gaseous AsCl2(SMe)⁻ (doublet, anion of: dichloro(methanethiolato)arsine) was studied in ωB97X-D3(BJ), where its Hirshfeld charge of the arsenic atom equals 0.07 e, its Hirshfeld q_min(Cl) equals -0.44 e, its most positive Hirshfeld charge on a single Cl atom equals -0.43 e, its Hirshfeld charge on the methanethiolato ligand equals -0.20 e, its Hirshfeld spin population on the As atom equals 0.76 and its min. Hirshfeld spin on one Cl atom equals 0.04. Within r2SCAN, Mo in an interstitial position in monoclinic hafnium oxide (total spin moment of 2 μB in the +2 charge state and 1 μB in the +1 charge state, with a metastable structure in the +1 charge state) is found to have a mass-weighted lattice relaxation ΔQ between the +2 and +1 charge states of 2.27 amu^½ Å and a max. atomic displacement, +2/+1 of 0.10 angstrom. Within PBEsol ΔSCF on r²SCAN geometries, Zn on Ge's site in rutile GeO2 (P42/mnm) (charge -2, atom: Ge with 6 O at 1.81 to 1.93 Å, 2.8 Å from the defect) (remark: such values missed their lab check) is found to have a Ge 2p BE shift vs. pristine crystal of -0.90 eV. Within r²SCAN with HSE06 band edges + a polaron self-interaction correction, a La dopant on a Ti site in rhombohedral barium titanate (remark: less sure for a partly filled d or f shell; the host's gap is unsure; this method missed its lab check) is found to have an ε(0/−) − E_v of 0.55 eV and an E_c − ε(0/−) of 3.41 eV. Within optB88-vdW//r²SCAN+rVV10, the reaction [CH3O3S]* + Hf(NMe2)4 → NMe2* + [CH3O3S]Hf(NMe2)3* (Hf(NMe2)4 = tetrakis(dimethylamido)hafnium) at a full inhibitor layer of methanesulfonic acid (bound by MeSO3H → CH3SO3* + ½ H2; 5.7 per nm²) on bare Ru(0001) (1.57 nm² cell) (remark: not checked against measurements; a surface atom is drawn up, over an unknown barrier; from a constrained structure, not a true saddle; includes a rearrangement of the surface) is found to have an energy of the transition state with respect to the separated reactants of 3.86 eV and an activation barrier from the adsorbed state of 4.72 eV. The reaction Al-O + CH3OH → Al-OCH3 + H-O of one molecule with one Al-O bond in Al2O3 (amorphous) (one representative bond of length 1.91 Å between the attacked Al (bound to 5 O) and the departing O (bound to 4 Al, at 91°, 92° and 156° to the bond)) was studied in r²SCAN on r²SCAN+rVV10 geometries (remark: barely checked against measurements; a learned potential made the glass; other bonds change too; probably about 0.2 eV too low, to judge by coupled cluster on molecules; the search is unsure in glasses with a metal; the attacked bond doesn't fully break), where its energy barrier relative to the most stable pre-reaction complex at the bond equals 1.56 eV. Within ωB97M-V//ωB97X-D3(BJ), gaseous Zn(OtBu)2 (name: bis(tert-butoxo)zinc) is found to have a Zn 4s contribution to the orbital occupied by the extra electron at the optimized anion geometry of 54 %, an O 2p contribution to the orbital occupied by the extra electron at the optimized anion geometry of 15 %, an excess-electron MO fraction outside the free atoms' occupied AO shells (optimized anion) of 22 % and a root-mean-square orbital radius r_rms of the excess electron (relaxed anion) of 2.1 angstrom. Within HISS, interstitial Rh in 4H-SiC (P63mc) (net spin 2 μB at charge +1 and 1 μB at charge 0, in a metastable form at charge 0) (remark: the spin is unsure; the carrier changes its orbital on the way; other motions may carry the capture; one vibration describes it poorly; such barriers missed their lab check, and real ones can be far lower) is found to have an activation barrier for capture of a hole at charge 0, Marcus model of 0.11 eV. Within r²SCAN+rVV10, the reaction Ru(tmm)(CO)3 → Ru(tmm)(CO)2* + CO* (Ru(tmm)(CO)3 = tricarbonyl(trimethylenemethane)ruthenium) at a full inhibitor layer of pivalic acid (bound by tBuCOOH → C5H9O2* + ½ H2; 3.9 per nm²), less one molecule per cell, on pristine (100) surface of TiN (1.78 nm² supercell) (remark: not checked against measurements) is found to have a ΔE_rxn (separated reactants → adsorbed products) of 1.70 eV. Within RPBE on rescaled r²SCAN geometries, a freestanding 1.32-nm-diameter nanowire oriented along the [100] direction of niobium (Nb) (Im-3m, cubic) (25 atoms per period) (remark: not checked against measurements) is found to have an energy per atom relative to the bulk crystal at 0 K of 0.722 eV/atom and a (E − E_bulk)/A at 0 K (A the nominal surface area) of 2.07 J m⁻². ZrCl4 adsorption on AlN(0001) covered by NH2 on 0.75 and NH3 on 0.25 of the top Al atoms (not dissociated, surface concentration 1.00E14 cm-2) was studied in r²SCAN+rVV10 (remark: the slab has an unscreened polarization field), where its sum of the net atomic Bader charges over the adsorbate equals -0.25 e and its adsorption-induced vacuum level shift equals 2.80 eV. Mo in an interstitial position in bixbyite indium oxide (Ia-3, cubic) was studied in DD-RSH-CAM (remark: this charge state isn't settled), where its shortest Mo–O separation, defect charge +6 equals 1.81 angstrom, its shortest Mo–O separation, defect charge +5 equals 1.80 angstrom, its shortest Mo–O separation, defect charge +4 equals 1.92 angstrom and its shortest Mo–O separation, defect charge +3 equals 2.09 angstrom.